Calculated properties

LDA predicts that ordered SnS0.25Se0.5Te0.25 [No. 47] (remark: doubtful) has a GH of 27.98 GPa, a polycrystalline Young's modulus (Hill) of 72.38 GPa, a νH of 0.293, a longitudinal sound velocity vl (polycrystalline) of 3.897 km/s, a transverse acoustic velocity vT in polycrystalline form of 2.108 km/s and a Debye temperature from elastic constants of 236.1 K. optB88-vdW predicts that ordered ZnSe0.5S0.25Te0.25 [No. 6] has a me* of 0.09 m₀. vdW-DF-C09 gives the point defect Vac(C) (q = 0) (site 5 of 6) in SnSi5C6 [No. 8] (24 atoms per supercell) (remark: doubtful) a total spin moment ms of the cell of 0.128 μB and a maximum atom-resolved spin moment of 0.048 μB. PBE predicts that a neutral Li interstitial in Hf3ZrO8 [P2/m] (24-atom cell, from the pure elements) (remark: doubtful: it includes the strain energy of another functional's geometry) has a ΔEf of 0.30 eV. PET-OMat-S (machine-learned potential) predicts that Y2CaTeSe3 [No. 6] has a GH of 24.64 GPa, a polycrystalline Young's modulus (Hill) of 60.77 GPa, an ω_max(Γ) of the simulation cell of 215.2 cm^-1, an enthalpy of mixing ΔH_mix from the P2/m end members CaY2Te4 and CaY2Se4 of 7.359 meV/atom, a νH of 0.233 and a longitudinal sound velocity vl (polycrystalline) of 3.949 km/s. PBE gives the hafnium iron lead germanide Hf3Fe3PbGe2 [No. 189] (remark: doubtful: it includes the strain energy of another functional's geometry) an E_f of -0.26 eV atom⁻¹. PBE gives the point defect Vac(Si) (q = 0) (site 4 of 4) in ordered Si0.5Ge0.5 [No. 1] (supercell of 32 atoms, under silicon-rich conditions) (remark: doubtful: it includes the strain energy of another functional's geometry) a ΔEf of 2.32 eV. PBE gives the (11-20) surface of GaAl4As5 [R3m] (8.1 Å film) an IP of 5.28 eV. HSE06 predicts that the titanium zirconium vanadium oxide Ti2ZrVO8 [No. 21] has a total magnetic moment per atom of 0.08 Bohr magnetons per atom. vdW-DF-cx gives ordered PtS0.5SeTe0.5 [No. 156] a D(E) averaged from about 0.2 eV below to about 0.2 eV above EF of 0.271 states/eV per atom. PBE gives the yttrium scandium nitride YSc2N3 [No. 71] an E_f of -1.81 eV atom⁻¹. WC gives WGeSi [I4mm] a D(E) averaged from about 0.2 eV below to about 0.2 eV above EF of 0.181 states/eV per atom and a ⟨vF⟩ of 4.749 10⁵ m/s. PBE gives the point defect Zn(Ge) in TiGeSi [No. 22] (1-in-12 replacement) a D(E) averaged from about 0.4 eV below to about 0.4 eV above EF of 0.423 states/eV per atom. PBE gives a neutral P-on-Co antisite (site 2 of 2) in Co3Ni3P4 [Pmm2] (30-atom cell) (remark: doubtful: the average over energy may be far from the value at the Fermi level itself, and can even change the other way) a D(E) averaged from about 0.4 eV below to about 0.4 eV above EF of 0.481 states/eV per atom. revPBE predicts that the point defect Vac(Nb) (q = 0) in a sheet of niobium disulphide (36 atoms per supercell) (remark: doubtful: the average over energy may be far from the value at the Fermi level itself, and can even change the other way) has a D(E) averaged from about 0.4 eV below to about 0.4 eV above EF of 0.642 states/eV per atom. AM05 gives the point defect Ag(Co) in fluorite-type cobalt disilicide (1-in-8 replacement) (remark: doubtful: it includes the strain energy of another functional's geometry) a substitution energy of 2.99 eV.